Calculated properties

Formula & Space group & Case & Theory & Remark & Result \\
\hline
gas-phase reaction Nb(OEt)5 + H2O → Nb(OH)(OEt)4 + EtOH & - & - & ωB97M(2)//PBE0-D3(BJ) & not checked against measurements & ΔH(298 K) of reaction 11.7 kJ/mol \\
Al2Ti & Cmmm & with the a axis shorter than b & r²SCAN & not checked against measurements & SF,open/SF,total 89 %; fraction of the total Fermi surface area in closed hole pockets 8 %; Se,closed/SFS (area ratio, closed electron pockets to total Fermi surface) 3 % \\
polar orthorhombic (Pca21) Hf0.5Zr0.5O2 with La on 3.12% of the cation sites and F on 1.56% of the anion sites & - & stress-free, one quasi-random Zr16Hf15LaO63F cell & r²SCAN & - & mean static dielectric constant at fixed strain 24.2; static k value along the long a-axis at fixed strain 20.8; static dielectric constant along b at fixed strain 26.2; static dielectric tensor component ε33 at fixed strain, with 3 along the polar axis c 25.5 \\
(101) surface of α-cristobalite SiO₂ with 4.9 Q³ silanols/nm² & - & band of the antisymmetric Si-H stretch of SiH2 bonded to I and O (one mode per cell) at the reacting site before the step O-SiH2I* + H2O → O-SiH2(OH)* + HI (earlier: SiH2I2 binds at O-H and loses I as HI), 1.6 nm² cell & r2SCAN+rVV10 & such values missed their lab check in r2SCAN+rVV10 & vibrational frequency in the harmonic approximation 2279 cm-1; anharmonic frequency (Morse estimate) 2201 cm-1; harmonic frequency with H replaced by D 1650 cm-1 \\
a free-standing (10-10) film of 6 cation layers cut from wurtzite (P63mc) GaN & - & 2×1 cell, with 1 NH3 taken up on each face per 33 Å² cell & r2SCAN+rVV10 & not checked against measurements & diagonal component of the surface stress tensor along the 6.37 Å cell edge (tension positive) -0.97 N/m; surface stress ⊥ 6.37 Å cell edge (+ tensile, − compressive) -0.62 N/m; magnitude of the surface shear stress along the 6.37 Å cell edge 0.00 N/m \\
gas-phase reaction MoF3 → MoF2 + F & - & - & ωB97M-V//PBE0-D3(BJ) & - & BDE at 298 K 528.5 kJ/mol; Gibbs free energy change of the reaction at 298 K and 1 bar 487 kJ/mol; Gibbs free energy change of the reaction at 500 K and 1 bar 459 kJ/mol; Gibbs free energy change of the reaction at 700 K and 1 bar 431 kJ/mol \\
a shorted capacitor of wurtzite AlN (0001) between Ir(111) electrodes & - & 8 cation planes thick, fcc Ir strained to fit the film, abrupt single-domain model, planes counted from the interface that the polarization points away from & r2SCAN+rVV10 & not checked against measurements & average cation charge from Bader analysis in cation layer 7 2.40 e; average cation charge from Bader analysis in cation layer 8 2.33 e \\
a-InGaZnO (In:Ga:Zn = 2:1:2) & - & O atom (bonded to 1 In, 1 Ga and 2 Zn; 2.69 Å from the defect) at interstitial H (charge +1; as a hydroxyl; nearest metals Zn at 2.4 Å, In at 2.5 Å, Ga at 2.5 Å, Ga at 2.5 Å and Zn at 2.6 Å) & HSE06 on r2SCAN geometries & such values missed their lab check; a learned potential made the glass & ¹⁷O quadrupolar coupling constant C_Q -1.87 MHz \\
CH₃CH(CH₃)OH/W(110) & - & - & rev-vdW-DF2 & - & nearest surface W distance from adsorbate O 2.23 angstrom; C-C bond length of the adsorbed species 1.51 angstrom; length of the C–O bond in the adsorbed state 1.48 angstrom \\
Ge & - & substitutional molybdenum dopant (Mo_Ge), neutral, 2 unpaired electrons, 1e20 defects/cm³ & r2SCAN + T-matrix and Boltzmann transport & this method missed its lab check; leaves out scattering by the defect's spin or reorientation & kL (T = 200 K) 58.8 W m⁻¹ K⁻¹; kL (T = 400 K) 31.9 W m⁻¹ K⁻¹; kL (T = 600 K) 22.0 W m⁻¹ K⁻¹ \\
Si & - & substitutional fluorine dopant (F_Si), neutral, 1 unpaired electron, F relaxed off the site, like an interstitial beside a vacancy, 1e20 defects/cm³ & r2SCAN + T-matrix and Boltzmann transport & this method missed its lab check; leaves out scattering by the defect's spin or reorientation; rough, as its spin state depends on the k-points; rough, as an atom is too loosely held to be harmonic & kL (T = 200 K) 64.2 W m⁻¹ K⁻¹; kL (T = 400 K) 39.9 W m⁻¹ K⁻¹; kL (T = 600 K) 30.2 W m⁻¹ K⁻¹ \\
reaction C₂H₅F(g) + e⁻ → CH₂F⁺(g) + CH₃(g) + 2e⁻ & - & parent molecule: fluoroethane & ωB97M-V//ωB97X-D3(BJ) & - & thermodynamic energy threshold E_thr at 0 K 12.89 eV \\
reaction Al(C2H5)2(EtCp)* → Al(C2H5)2* + (EtCp)* on Al/Ir-terminated IrAl(110) & - & - & optB88-vdW//rev-vdW-DF2 & the same calculation in rev-vdW-DF2 missed its lab check & activation energy (Ea) relative to the adsorbed reactant state 0.64 eV; transition-state level on the energy profile, with the gas-phase reactant as zero -2.43 eV \\
monoclinic HfO₂ & - & silver incorporated on the hafnium sublattice (Ag_Hf), net spin 0 μB at charge +1 and 1 μB at charge 0 & HISS & one charge is never the lowest (negative U); the carrier changes its orbital on the way; one vibration describes it poorly; the host also self-traps holes; such barriers missed their lab check, and real ones can be far lower & Eb,p (classical, CC diagram, q = 0 before capture) 0.39 eV \\
h-BN & P6₃/mmc & vanadium incorporated on the boron sublattice & r2SCAN+rVV10 with HSE06 band edges & such peaks were too low in GaN; this method missed its lab check on levels & peak emission energy Eem for electron capture at charge +1 (if radiative) 2.86 eV \\
amorphous InGaZnO4 of low density (5.24 g/cm³) & - & O atom (bonded to 2 In and 2 Zn at 1.92 to 2.17 Å), defect-free, quenched sample 6 & LAK on r2SCAN geometries & such values missed their lab check; a learned potential made the glass & ¹⁷O quadrupolar coupling constant C_Q 3.15 MHz \\
the gas-phase protolysis RuCp2 + CH3OH → Ru(CH3O)Cp + CpH & - & - & PW6B95-D3(BJ)//ωB97X-D3(BJ) & the same calculation in ωB97M-V missed its lab check on activation energies; the saddle lies below the separated products & 298 K activation enthalpy for the singlet channel measured from the separated-reactant asymptote 203.2 kJ/mol \\
the gas-phase dissociative ionization e⁻ + SnMeF2 → SnMeF⁺ + F + 2 e⁻ & - & - & B2GP-PLYP-D3(BJ)//ωB97X-D3(BJ) & not checked against measurements & thermodynamic energy threshold E_thr at 0 K 12.14 eV \\
2H-WS2 & P63/mmc & Ga on W's site & r2SCAN+rVV10 with HSE06 band edges & a lower state may be missing; this method missed its lab check on levels & zero-phonon energy for electron capture at a centre of charge 0 1.07 eV; relaxation energy for electron capture in charge state 0 0.07 eV; photoluminescence linewidth at 300 K for recombination of a conduction-band electron with the defect in charge state 0 0.14 eV \\
Mo-covered Mo₃Si(110) surface with Si termination (atomic Mo adlayer) & - & 1.35 nm² cell & rev-vdW-DF2 & lies above a mixture of thinner and denser layers in rev-vdW-DF2 & Φ at 3.0 adsorbates per nm² 4.29 eV; average Bader charge per adsorbate at a coverage of 3.0 nm⁻² 0.10 e; Φ at 5.9 adsorbates per nm² 4.19 eV; average Bader charge per adsorbate at a coverage of 5.9 nm⁻² 0.07 e; Φ at 8.9 adsorbates per nm² 4.30 eV; average Bader charge per adsorbate at a coverage of 8.9 nm⁻² 0.05 e \\
CH₃(ads) on clean Ru(0001) & - & coverage 0.99 per nm², intact & rev-vdW-DF2 & - & minimum C-Ru distance between adsorbate C and surface Ru 2.28 angstrom \\
gaseous VOF & - & name: fluorooxovanadium & r2SCAN-D4//ωB97X-D3(BJ) & the singlet is spin-contaminated, so the true gap is probably about twice this & singlet–triplet electronic energy gap (ES − ET) 0.19 eV \\
rutile TiO₂ supercell (8 formula units) with 1 Lu and 1 Ta substituting for Ti atoms & - & lowest arrangement found, stress-free, space group Cm, the ideal rutile cell's axes a ≤ b & GGA-PBEsol & not checked against measurements; its symmetry isn't settled & unit cell parameter a 4.675 angstrom; b 4.675 angstrom; c-axis lattice constant 3.011 angstrom; formula-unit volume 32.89 Å³; maximum deviation from 90° of the angles between lattice vectors 1.5 ° \\
interstitial H near the a-HfO₂/a-In₃GaZn₂O₈ interface & - & 2.9 Å into the amorphous HfO2 from interface 2, bonded to 1 O at charge +1, bonded to 2 Hf + 1 Zn at charge -1 & r²SCAN & one site in one model; shallow levels aren't counted & stable charge state q for any EF in the a-In₃GaZn₂O₈ gap 1 e \\
Co(iPr-dad)2 adsorbed on Al/Co-terminated CoAl(110) & - & iPr-dad: 1,4-diisopropyl-1,4-diazabutadiene & r2SCAN+rVV10//rev-vdW-DF2 & the same calculation in rev-vdW-DF2 missed its lab check on binding energies; the energy of spin polarization is rev-vdW-DF2's; the slab's lower magnetic state isn't used & harmonic-oscillator adsorption free energy at 10 Pa, 200 °C -0.25 eV; harmonic-oscillator adsorption free energy at 10 Pa, 300 °C 0.14 eV; harmonic-oscillator adsorption free energy at 10 Pa, 400 °C 0.53 eV \\
Be + Lu system (two neutral atoms in free space) & - & lowest electronic state found, positive if the Lu end is positive & scalar-relativistic r2SCAN & - & net electric dipole at a pair distance of 0.15 Å 0.15 D; net electric dipole at a pair distance of 0.2 Å 0.11 D; net electric dipole at a pair distance of 0.25 Å 0.18 D; net electric dipole at a pair distance of 0.3 Å 0.29 D; net electric dipole at a pair distance of 0.35 Å 0.97 D; net electric dipole at a pair distance of 0.4 Å 0.61 D \\
WF6 adsorbed on bare TiN(100) & - & coverage 0.86 per nm², intact & r2SCAN+rVV10 & - & minimum F-Ti distance between adsorbate F and surface Ti 2.03 angstrom; minimum W-N distance between adsorbate W and surface N 2.06 angstrom; largest Δr(W–F) upon adsorption 0.237 angstrom \\
As in place of one Ta atom 3.3 Å below the Si-terminated TaSi2(10-12) surface & - & - & RPBE on rescaled rev-vdW-DF2 geometries & the same calculation in rev-vdW-DF2 missed its lab check on pure metals; metastable, as a structure with a displaced host atom lies lower; reference state: metastable, as a structure with a displaced host atom lies lower & energy of the impurity at this site relative to the same kind of site 4.2 Å deep (negative means more stable here) -0.28 eV \\
amorphous In₂O₃ & - & In atom (bonded to 6 O; 3.35 Å from the defect) at an O vacancy holding one H (charge +1; as H on metal; the missing O was bonded to 3 In; nearest metals In at 1.6 Å, In at 2.2 Å, In at 2.4 Å, In at 3.1 Å and In at 3.8 Å) & HSE06 on r2SCAN geometries & such values missed their lab check, which had only other elements; a learned potential made the glass; includes a lasting rearrangement of the glass & QCC C_Q for In-115 245 MHz \\
α-Al2O3 & - & Bi on Al's site, charge 0, atom: O with 3 Al at 1.80 to 1.93 Å, 1 Bi at 2.15 Å and 1 O at 2.30 Å, 2.1 Å from the defect & HSE06 ΔSCF on r2SCAN geometries & such values missed their lab check & O 1s BE shift vs. pristine crystal -0.58 eV \\
bare Mo(110) & - & one impact of a neutral 15 eV Ar atom, incident along the normal, on a line that passes 0.87 Å from Mo at the top and 0.84 Å from Mo 2.1 Å below the top, slab at 0 K, depths below the host's highest atom, negative above it & r2SCAN molecular dynamics & one trajectory, not a mean & substrate kinetic energy Ek at 166.5 fs 3.37 eV; substrate kinetic energy Ek at 292.5 fs 2.66 eV \\
Cl in place of one Mo atom 3.1 Å below the Si-terminated tetragonal MoSi2(112) surface & - & Cl relaxes off the site & rev-vdW-DF2 & - & vertical offset of Cl above the highest atoms of the clean substrate -2.67 angstrom; shift of Cl from its lattice site 0.98 angstrom; r(Cl–nearest Si) 2.31 angstrom; Bader effective charge of Cl -0.93 e; maximum displacement of the host atoms 0.71 angstrom \\